1. surface reaction CoH(PF<sub>3</sub>)<sub>4</sub>(ads) → Co(PF<sub>3</sub>)<sub>4</sub>(ads) + H(ads) on Co/Si-terminated CoSi(100) initially covered with CH<sub>3</sub> at 5.1 per nm², 1.56 nm² cell: rev-vdW-DF2 (remark: this method missed its lab check on clean surfaces' barriers; the barrier may be too high, as the path starts above the reactants' lowest state) transition-state energy relative to the gas-phase reactant 0.22 eV
2. zinc-blende SiGe, defect pair of a substitutional tin impurity at the germanium site and an interstitial hydrogen atom (Sn<sub>Ge</sub>–H<sub>i</sub>), an ordered alloy, charge 0, spin 1/2, about C3v symmetry, nucleus: Si with 4 Ge at 2.40 Å, 6.14 Å from the atom with the most spin, mean of 3 alike: DD-PBE0 on HSE06 geometries (remark: this charge is never the stable one; sensitive to the k-mesh; rough, as it's sensitive to the k-mesh; the isotropic part lacks core polarization) isotropic hyperfine interaction with the ²⁹Si nucleus -4.37 MHz, silicon-29 dipolar hyperfine coupling constant (A∥ − A<sub>iso</sub>)/2 -1.55 MHz
3. bulk diffusion of Re in Mo: DFT (PBEsol) (remark: the same calculation in r2SCAN missed its lab check) energy penalty for substitutional occupancy by Re relative to its most stable state there 0.00 eV, excess energy of the Re_Mo–V_Mo defect complex over the most favorable Re state there 2.83 eV
4. Sc+V co-substituted Hf<sub>0.5</sub>Zr<sub>0.5</sub>O<sub>2</sub> with the tetragonal P42/nmc structure (cation-site fractions: 9.38% Sc, 9.38% V), stress-free, one quasi-random Hf13Zr13Sc3V3O64 cell: HSE06 hybrid DFT (remark: not checked against measurements; the tetragonal cell is distorted, and is tetragonal only on average) pseudocubic lattice parameter, shortest axis 5.032 Å, intermediate edge length of the pseudocubic cell 5.089 Å, longest pseudocubic lattice parameter 5.210 Å